DFT results

r2SCAN+rVV10 run on a-GeSe2, reaction Ge-Se + HCl → Ge-Cl + H-Se of one molecule with one Ge-Se bond, in the product state after cleavage of one typical Ge–Se bond (length 2.36 Å, Ge–Se–Ge angle 102°, Ge center bound to 4 Se, departing Se to 2 Ge) (remark: a learned potential made the glass) finished: Bader charge on the attacked Ge atom = 1.18 e, net atomic charge of the leaving Se from Bader analysis = -0.17 e, q_Bader(Cl of the molecule) = -0.56 e, q_Bader(transferred H) = -0.02 e